DFT results

[rev-vdW-DF2//r2SCAN+rVV10] GaN(10-10) fully covered by NH2 on the top Ga sites and H on the top N sites, one per site, reaction N-GaMe2* + NH3 → N-GaMe(NH2)* + CH4 (co-reactant's ligand exchange; following N-H* + GaMe3 → N-GaMe2* + CH4; the grafted Ga is bonded to one N and one NH2 of the surface), 0.99 nm² cell (remark: r2SCAN+rVV10 missed its lab check on barriers): forward reaction barrier from the adsorbed state = 1.98 eV, relative energy of the transition state (zero = separated reactants) = 1.56 eV, activation energy of the reverse reaction starting from the adsorbed products = 1.91 eV
[r2SCAN+rVV10] amorphous Si3N4 with 4.3 NH2 and 4.3 NH per nm², reaction N-H* + SiMe3Cl → N-SiMe3* + HCl (SiMe3Cl = chlorotrimethylsilane), 1.16 nm² cell (remark: this method missed its lab check on barriers; its edge-sharing tetrahedra may be unusually reactive; one patch of a glass that a learned potential made; the slab has a lower form): transition-state energy relative to the adsorbed state = 0.92 eV, ΔE_TS (vs. separated reactants) = 0.37 eV
[rev-vdW-DF2//r2SCAN+rVV10] clean (0001) facet of Ru, reaction MoCl5 → MoCl4* + Cl*, 1.01 nm² cell (remark: r2SCAN+rVV10 missed its lab check on barriers): transition-state energy relative to the adsorbed state = 0.15 eV, ΔE_TS (vs. separated reactants) = -5.08 eV
[RPBE//r2SCAN+rVV10] fluorinated monoclinic HfO2(-111), with 18.3 F per nm², ligand transfer F* + BBr3 → Br* + BFBr2, which hands Br to a top Hf atom (originally bonded to 5 F and 3 O), 1.31 nm² cell (remark: r2SCAN+rVV10 missed its lab check on barriers; a lower path may exist; a surface atom is also pulled from its site; the starting site has a lower form; the surface is metastable, as it has a lower form): intrinsic barrier from the adsorbed state = 0.49 eV, apparent activation barrier relative to the separated reactants = 0.79 eV, E_a,rev (from the adsorbed products) = 1.05 eV